Simulation summary

crystal & space group & case & theory & remark & result \\
\hline
As-doped 2H-MoSe2 (P63/mmc) with 1% of Se sites substituted (3.2×10²⁰ cm⁻³) & - & layered bulk, neutral dopants in a periodic supercell, undoped r2SCAN+rVV10 lattice parameters, without SOC & TASK on r2SCAN+rVV10 geometries & not checked against measurements & energy of the conduction valley at 0.25 of the way from K to H relative to the band edge (undoped host) 0.032 eV; change on doping in the energy of the conduction valley at 0.25 of the way from K to H relative to the band edge -0.002 eV; depth of the valence valley at K below the valence band edge (undoped host) 0.330 eV; change on doping in the depth of the valence valley at K below the valence band edge -0.022 eV \\
wurtzite ZnO & P63mc & Cu on Zn's site next to a vacancy of O, charge +2, spin 1/2, about Cs symmetry, nucleus: Cu with 3 O at 1.85 to 1.89 Å, part of the defect and with the most spin & DFT-HSE06 & transition-metal guests' couplings missed their lab check; much of the isotropic part may be the PAW potential's error; the orbital term is left out, and may be large & copper-63 hyperfine interaction along the principal axis of weakest coupling 9.31 MHz; ⁶³Cu principal hyperfine coupling constant (intermediate in magnitude) 41.4 MHz; principal value of A(⁶³Cu) with the largest magnitude -793 MHz; core spin-polarization contribution to A_iso(⁶³Cu) -222 MHz \\
fragmentation of gaseous CHF2I⁺ to CF2I⁺ and a neutral H atom & - & - & ωB97M-V//ωB97X-D3(BJ) & not checked against measurements & E_diss at 0 K 2.36 eV \\
bare RuAl(110) & - & O atom (bonded to Mo, and to Al and 2 Ru of the surface) of intact adsorbed MoOCl4, coverage 1.00 per nm² & RPBE ΔSCF on r2SCAN+rVV10 geometries & its lab check passed, but had no case like this; at best metastable, as a reacted form is lower & O 1s core-level binding energy relative to EF (calibrated against one experimental peak) 531.16 eV \\
gas-phase reaction TaCl4(NH2) → TaCl3(NH2) + Cl & - & - & PBE0-D3(BJ) & - & interatomic distance from tantalum to the chlorine atom of the leaving ligand in the reactant 2.319 Å; total Mayer-Wiberg bond order to the leaving ligand 0.93; inverse compliance constant of the breaking bond 218 N/m; q_Bader(leaving ligand) in the reactant -0.57 e; electronic dissociation energy to frozen fragments 459 kJ mol⁻¹ \\
clean Si(001)-(2×1) surface, εxx = εyy = +3.0% & - & reaction Te (adatom) + Si (top layer) → Te (top layer) + Si (adatom) (an adatom's exchange into the top layer), surface cell area 2.51 nm² & rev-vdW-DF2//r2SCAN+rVV10 & not checked against measurements; a bare dimer is flat rather than buckled in some state; on this stretched face a flat dimer may be lower & reaction energy, E(products) − E(reactants) 0.49 eV; E_rxn to the product, at the best site located 0.46 eV \\
IGZO (ZnInGaO4) & No. 160 & oxygen monovacancy (V_O), ordered structure, O site coordinated by 3 Ga and 1 Zn, +2 charge state, electron-phonon scattering neglected, defect concentration 1×10²⁰ cm⁻³ & r2SCAN + T-matrix and Boltzmann transport & this method missed its lab check on dopants that give free carriers; the defect's scattering is probably a little low; the change in the bonds probably reaches beyond the atoms calculated; the real, disordered material conducts heat much less well; a lower structure may have been missed; this charge state may not be the stable one & 300 K lattice thermal conductivity k⊥c 20.9 W/mK; c-axis lattice thermal conductivity κL at 300 K 17.3 W/mK \\
bixbyite diindium trioxide & - & indium vacancy defect (Vac_In), In site type: 6 × O at mean 2.19 Å, spin polarization 1 μB at q = 0 and 0 μB at q = -1 & r2SCAN + one-dimensional multiphonon theory with HSE06 coupling & one charge is never the lowest (negative U); a lower electronic state was found; the host also self-traps holes; from an extrapolated curve; other routes probably dominate; such values missed their lab check badly, and real capture can be far faster & direct multiphonon hole capture cross-section at 300 K, charge state -1 4e-15 cm² \\
Cl-terminated Ge(111) & - & reaction SiH4(g) + Cl* → H* + SiH3Cl(g) (exchange with a surface group; the two bonds swap partners) at a surface Ge atom, surface cell area 1.25 nm² & RPBE//r2SCAN+rVV10 & not checked against measurements & Ea from the adsorbed state 2.18 eV; apparent activation energy (TS relative to the separated reactants) 2.25 eV; ΔE‡_rev (adsorbed products) 2.55 eV; overall energy barrier including desorption (largest rise from any state to a later one) 2.25 eV \\
CoSi2(111) without adsorbates, its outer trilayer consisting of one Co plane between two Si planes & - & F atom (in F3S; bonded to S; one of 3 alike) of reacted SF6 (split into F3S (on Co) and 3 × F (on Si)), at a coverage of 0.91/nm² & RPBE ΔSCF on r2SCAN+rVV10 geometries & not checked against measurements; other products may be lower & F 1s binding energy shift relative to F bonded to S in gas-phase SF6 (work function of the adsorbate-free surface added) -3.27 eV \\
polar o-phase (Pca21) ZrO2 (011) film with 8 layers of metal ions and vacuum on both sides & - & polarization along c, H2O adsorbed on both sides, 1 per side per 38 Å² surface cell & r2SCAN+rVV10 & not checked against measurements; it may have no barrier to the lower form; sensitive to the arrangement of H; only metastable; the k-mesh can miss a band edge & χ (bulk CBM, P⁺ surface) 1.54 eV; bulk-based EA of the negatively polarized surface 3.47 eV \\
gaseous C2F5CH=CH2 & - & name: 3,3,4,4,4-pentafluoro-1-butene & B2GP-PLYP-D3(BJ)//ωB97X-D3(BJ) & - & first vertical ionization energy 11.31 eV; ionization energy (adiabatic) 10.92 eV \\